First-principles data

* SiC (F-43m), interstitial H at the antiphase boundary on (110), after sliding sideways from the ideal structure, charge +1: PBEsol on r²SCAN geometries (remark: not checked against measurements) segregation energy (on the lowest site in the fault, negative if bound) -0.594 eV
* H loss from adsorbed NHN to give N2* and H* on β-Mo2N(001) with Mo/N termination: optB88-vdW//rev-vdW-DF2 (remark: not checked against measurements) reaction energy (each species adsorbed separately) -0.20 eV
* surface reaction SiH3SiH2SiH2_ads → SiH3SiH2_ads + SiH2_ads on Mo3Si(110), Si termination: r²SCAN+rVV10//rev-vdW-DF2 (remark: not checked against measurements; an adsorbate has partly split) reaction energy (each species adsorbed separately) -1.04 eV
* Mo(CO)6 adsorbed on the Mo(110) surface precovered with 4.6 × 10^14 H atoms/cm², 1.75 nm² surface supercell: rev-vdW-DF2 (remark: this method missed its lab check on clean surfaces) adsorption energy (negative if bound) -4.69 eV, change in adsorption energy from the clean surface (positive if weaker) 0.00 eV
* a-InGaZnO (In:Ga:Zn = 4:2:3), H atom (neighbours In at 1.86 Å (which has 4 O), In at 2.05 Å (5 O); nearest O at 2.52 and 2.87 Å) at an O vacancy holding one H (charge +1; as H on metal; the missing O was bonded to 3 In; nearest metals In at 2.0 Å, In at 2.2 Å, In at 2.2 Å, Ga at 3.0 Å and Zn at 3.1 Å): r²SCAN (remark: such values missed their lab check, which had only other elements; a learned potential made the glass) quadrupole coupling C_Q of ²H 0.050 MHz, field-gradient asymmetry η 0.39
* Sc-substituted wurtzite AlN (25% of all cation sites) with substitution limited to every second c-plane cation layer, no external stress, supercell composition Al36Sc12N48, one polar domain: PBEsol elastic constant C11 312 GPa, elastic constant C12 136 GPa, elastic constant C13 125 GPa, elastic constant C33 246 GPa, elastic constant C44 90 GPa
* reaction Ni(Cp)* + H* → Ni* + CpH* on Ni/Si-terminated NiSi(111): harmonic transition-state theory on rev-vdW-DF2 (remark: this method missed its lab check on barriers; the saddle is only one stage's, and another may be higher; DFT didn't follow the whole path) log10 of the forward rate constant in s⁻¹ (200 °C, per site at unit coverages) -2.1, log10 of the forward rate constant in s⁻¹ (300 °C, per site at unit coverages) 0.6, log10 of the forward rate constant in s⁻¹ (400 °C, per site at unit coverages) 2.5, log10 of the backward rate constant in s⁻¹ (300 °C, per site at unit coverages) 3.7
* the reaction Ru(cymene)(chd)(g) + 16 (CH3)2NNH2(g) → Ru(s) + 16 CH3NCH2(g) + 16 HCN(g) + 27 H2(g), chd: 1,3-cyclohexadiene, cymene: p-cymene: rev-vdW-DF2 (remark: this method missed its lab check, putting depositions too far uphill) electronic reaction energy 30.93 eV, reaction free energy with each gas at 1 bar (200 °C) -6.29 eV, reaction free energy with each gas at 1 bar (300 °C) -12.40 eV, reaction free energy with each gas at 1 bar (400 °C) -18.60 eV